Within rev-vdW-DF2//r2SCAN+rVV10, the reaction AlH3* → Al vacancy + AlH3(g) at a top Al atom (originally bonded to 3 O and 3 F) on fluorinated α-Al2O3(0001), with 15.3 F per nm² (1.37 nm² cell) (remark: not checked against measurements) is found to have a ΔE_des of the etch product of 3.11 eV.
Within r2SCAN+rVV10, the reaction AlH* + 2 F* → AlHF2(g) at the added Al atom (originally bonded to 5 F) on (011̄2) face of α-AlF₃ after addition of one AlF₃ formula unit (A = 1.92 nm² per surface cell) (remark: not checked against measurements) is found to have a ΔE_des of the etch product of 3.38 eV.